First-principles data

compound	space group	system	theory	remark	result
hexagonal GaN	-	antisite Ga on the N sublattice, charge +1, spin 3/2, about C3v symmetry, nucleus: N with 4 Ga at 1.92 to 1.95 Å, 3.23 Å from the atom with the most spin, mean of 3 alike	DD-PBE0 on HSE06 geometries	-	a_iso(¹⁴N) 5.49 MHz; ¹⁴N anisotropic hyperfine constant b (A∥ = a + 2b) 1.40 MHz; ¹⁴N nuclear quadrupole coupling constant 0.58 MHz; atomic spin population (Voronoi partitioning) 0.082 electrons
reaction RuCp2* → Ru(Cp)* + (Cp)* on Ru(0001) precovered with 10.1 O per nm²	-	1.59 nm² cell	r²SCAN+rVV10//rev-vdW-DF2	the same calculation in rev-vdW-DF2 missed its lab check on clean surfaces' barriers; includes a transfer of charge that depends on the cell, and is probably overstated; DFT didn't follow the whole path	activation energy (Ea) relative to the adsorbed reactant state 1.82 eV
gas-phase DEA reaction PdOBr + e⁻ → PdO⁻ + Br	-	-	r²SCAN-D4//ωB97X-D3(BJ)	not checked against measurements	reaction threshold energy from thermochemistry at 0 K 1.23 eV
zinc-blende InP	-	O-on-P substitution, charge -1, no free-carrier scattering, 1e20 defects/cm³	PBEsol (partly with r²SCAN force constants) + T-matrix and Boltzmann transport	the same calculation in r2SCAN missed its lab check on dopants that give free carriers; the defect's scattering is probably a little low; from a small supercell, whose images affect the defect strongly	average rate of phonon scattering by defects at 0.5 THz from bond-stiffness changes alone 0.12 ns⁻¹; average rate of phonon scattering by defects at 1 THz from bond-stiffness changes alone 3.6 ns⁻¹; average rate of phonon scattering by defects at 1.5 THz from bond-stiffness changes alone 64 ns⁻¹; average rate of phonon scattering by defects at 2 THz from bond-stiffness changes alone 57 ns⁻¹; average rate of phonon scattering by defects at 3 THz from bond-stiffness changes alone 2.3 ns⁻¹
slab model of the monoclinic HfO₂ (100) surface (P21/c, free-standing, 6 cation layers)	-	1×2 cell, bare	r²SCAN+rVV10	not checked against measurements	effective coordination number (ECoN) of cation layer 1, counted from the surface (average of the two surfaces) 5.3; effective coordination number (ECoN) of cation layer 2, counted from the surface (average of the two surfaces) 6.7; effective coordination number (ECoN) of cation layer 3, counted from the surface (average of the two surfaces) 6.8
monoclinic ZrO2	P21/c	vacancy of O, on the O site with 4 Zr neighbours at a mean 2.21 Å, net spin 0 μB at charge 0 and 1 μB at charge -1	HISS	from an extrapolated curve; such values missed their lab check	relaxation energy in charge state -1, from the equilibrium geometry of charge state 0 0.69 eV; Huang–Rhys factor S for relaxation in charge state -1 from the geometry of charge state 0 14
the gas-phase abstraction HfI4 + SiH3 → HfI3 + SiH3I	-	-	transition-state theory with Eckart tunneling on r²SCAN-D4//ωB97X-D3(BJ)	not checked against measurements; a lower saddle may exist; strong spin-orbit coupling is left out	log₁₀ of the second-order rate constant (cm³ molecule⁻¹ s⁻¹) in the infinite-pressure limit at 100 °C -21.3; log₁₀ of the second-order rate constant (cm³ molecule⁻¹ s⁻¹) in the infinite-pressure limit at 200 °C -19.7; log₁₀ of the second-order rate constant (cm³ molecule⁻¹ s⁻¹) in the infinite-pressure limit at 300 °C -18.7; log₁₀ of the second-order rate constant (cm³ molecule⁻¹ s⁻¹) in the infinite-pressure limit at 400 °C -17.9
gas-phase dissociation Nb(NtBu)(NEt2)⁻ → Nb(NtBu)⁻ + NEt2	-	-	ωB97M-V//ωB97X-D3(BJ)	not checked against measurements; a ground state's spin is unsure; spin-contaminated	dissociation energy at 0 K 3.18 eV
loss of the CH₃C(O)CHC(CH₂)O ligand from adsorbed Rh(CH₃C(O)CHC(CH₂)O)(CO)₂, giving Rh(CO)₂* + CH₃C(O)CHC(CH₂)O*, on Rh(111)	-	-	harmonic transition-state theory on RPBE//rev-vdW-DF2	DFT didn't follow the whole path	log10 of the forward rate constant in s⁻¹ at 200 °C 4.5; log10 of the forward rate constant in s⁻¹ at 300 °C 6.1; log10 of the forward rate constant in s⁻¹ at 400 °C 7.3; log10 of the reverse reaction rate per site in s⁻¹ at unit coverages and 300 °C 9.9
FeSi-type RuSi	-	Cl-on-Si substitution	HSE06	-	distance between Cl and its nearest neighbor Ru in the +1 charge state 2.24 angstrom; Cl off-site displacement, q = +1 0.23 angstrom; distance between Cl and its nearest neighbor Ru in the 0 charge state 2.24 angstrom; Cl off-site displacement, q = 0 0.26 angstrom
bare W(110)	-	reaction [C4H3N]H* + HfCp(NMe2)3 → [C4H3N]Hf(C5H5)(NMe2)2* + HNMe2 (HfCp(NMe2)3 = (cyclopentadienyl)tris(dimethylamido)hafnium) at a full inhibitor layer of pyrrole (bound by pyrrole → C4H4N* + ½ H2; 4.7 per nm²), less one molecule per cell,, 1.48 nm² cell	optB88-vdW//r²SCAN+rVV10	not checked against measurements	final-state energy with products adsorbed, relative to reactants at infinite separation -0.71 eV; ΔE_rxn (separated reactants → separated products) -0.40 eV
gaseous WI5	-	-	ωB97M-V//PBE0-D3(BJ)	-	ground-state multiplicity 2
VSi₂	P6₂22, No. 180	Si interstitial	r²SCAN + transition-state theory with r²SCAN vibrations	this method missed its lab check on diffusion in compounds	log10 D_defect (cm²/s) at 300 °C, in-plane (⊥ c) -9.1
In-Ga-Zn oxide (amorphous, 1:1:4 metal atomic ratio)	-	Zn atom (neighbours O at 1.90, 1.93, 1.96 and 2.07 Å; nearest metal Zn at 3.05 Å; 3.33 Å from the defect) at interstitial H (charge 0; as H on metal; nearest metals Zn at 1.8 Å, Zn at 1.8 Å, Ga at 3.1 Å, In at 3.1 Å and Zn at 3.2 Å)	LAK on r²SCAN geometries	a learned potential made the glass; the structure isn't a minimum in HSE06; the isotropic part lacks core polarization; this form is never the stable one in HSE06	isotropic value of the ⁶⁷Zn hyperfine A tensor -6.0 MHz; smallest-magnitude principal value of the ⁶⁷Zn hyperfine tensor -5.2 MHz; principal ⁶⁷Zn hyperfine coupling constant of intermediate magnitude -6.1 MHz; zinc-67 principal hyperfine parameter A of largest magnitude -6.6 MHz
hydrogen-terminated germanium (111) with one Ge-H bond per top-layer atom	-	etch step (*Ge)3GeH + HF(g) + NH3(g) → (*Ge)3GeF + H2(g) + NH3(g) (HF replacing H, with NH3 as the proton's relay), 1.25 nm² cell	r²SCAN+rVV10	-	dipole change Δμ per cell along the outward surface normal (TS minus starting surface) 0.62 e Å; Hirshfeld charge at the saddle point on the Ge atom taking part in the reaction 0.16 e; Hirshfeld charge at the saddle point on the F atom taking part in the reaction -0.26 e; Hirshfeld charge at the saddle point on the N atom taking part in the reaction -0.11 e; change in supercell dipole along the outward surface normal, from the pre-reaction surface to the post-reaction surface free of gaseous products -0.22 e Å
amorphous InGaZnO4 of low density (5.24 g/cm³)	-	Ga atom (bonded to 4 O at 1.83 to 1.90 Å), defect-free, quenched sample 8	LAK on r²SCAN geometries	such values missed their lab check; a learned potential made the glass; the sign means little, as η is near 1	⁷¹Ga quadrupole coupling C_Q (eQV_zz/h) -13.9 MHz
amorphous Ga-Zn oxide (Ga:Zn = 1:2)	-	O atom (bonded to 2 Ga and 2 Zn; 3.30 Å from the defect) at interstitial H (charge -1; as H on metal; nearest metals Zn at 1.6 Å, Zn at 1.7 Å, Zn at 2.9 Å, Ga at 3.0 Å and Zn at 3.2 Å)	r²SCAN	such values missed their lab check; a learned potential made the glass; usually not the lowest form at this charge	nuclear quadrupole coupling constant C_Q of ¹⁷O 4.74 MHz; asymmetry ηQ of the quadrupole coupling tensor 0.65
asymmetric CSL boundary of fcc Ir with an C interstitial, Σ75, 52.2°, (3 -4 0)/(2 -11 10)	-	site ranked 3 of 160 from the most stable by a learned potential, 0.9 solute atoms per nm²	RPBE	not checked against measurements	segregation energy relative to the most stable bulk Ir site (negative = bound) -1.51 eV
γ-InSe	R3m, No. 160	interstitial Cl atom, in the growth that favours it most, with chemical potentials relative to the elements of -1.82 eV for Cl	r²SCAN+rVV10 with HSE06 band edges	a lower state may be missing; not converged with the cell's size; not checked against measurements	formation energy in the +1 charge state with the Fermi level at the valence band maximum 0.02 eV; formation energy in the -1 charge state with the Fermi level at the valence band maximum 2.03 eV; midgap formation energy 0.59 eV
O vacancy capturing one H in amorphous In-Ga-O (In:Ga = 1:1)	-	mean over sites	r²SCAN + transition-state theory	a learned potential made the glass; not checked against measurements; in r2SCAN it would probably ionise first at some sites	order of magnitude (log10) of the per-second rate of the lowest-barrier hop from H on metal to hydroxyl at 100 °C, charge +1 -1.0; order of magnitude (log10) of the per-second rate of the lowest-barrier hop from H on metal to hydroxyl at 250 °C, charge +1 3.0; order of magnitude (log10) of the per-second rate of the lowest-barrier hop from H on metal to hydroxyl at 400 °C, charge +1 5.3
gaseous SiH2(OMe2)	-	name: (dimethyl ether)dihydridosilicon	r²SCAN-D4//ωB97X-D3(BJ)	not checked against measurements	ionisation energy (vertical) 7.45 eV; adiabatic ionization potential 6.68 eV; electron affinity (adiabatic, anion in loosely held pieces) 0.68 eV; VDE (anion optimizes to a loose complex of fragments) 1.59 eV
acetylacetone (enol) adsorbed on bare Ta(110)	-	coverage 0.81 per nm², intact	r²SCAN+rVV10	-	d_min(C_ads-Ta_surf) 2.23 angstrom; d_min(O_ads-Ta_surf) 2.12 angstrom; d_min(H_ads-Ta_surf) 2.22 angstrom; largest change in carbon-oxygen bond length on adsorption 0.213 angstrom; largest change in C-C bond length on adsorption 0.091 angstrom; largest change in oxygen-hydrogen bond length on adsorption -0.065 angstrom
AlMeCl2 adsorbed on amorphous Al2O3 with 7.2 OH per nm²	-	coverage 0.90 per nm², intact	RPBE-D3//r²SCAN+rVV10	not checked against measurements; one small patch, and a learned potential made the glass; counts from the monomer, though the vapour can be largely dimers; the surface is metastable, as it has a lower form	energy of adsorption, negative when adsorption is favorable -2.23 eV
4H-SiC(000-1) slab with the remaining surface sites capped by H atoms	-	reaction H(g) + F* → HF(g) (abstraction by a radical) at a surface C atom, a neighbouring C bears H, 0.98 nm² cell	rev-vdW-DF2//r²SCAN+rVV10	r2SCAN+rVV10 missed its lab check on barriers	E_act (adsorbed reactants → TS) 0.36 eV; saddle-point energy relative to the reactant asymptote 0.27 eV; reverse energy barrier from the product state before desorption 2.34 eV; overall energy barrier including desorption (largest rise from any state to a subsequent one) 0.48 eV